LiO₂Cl (space group Cmcm); GW (G0W0 from HSE06); computed E_gap: 7.2 eV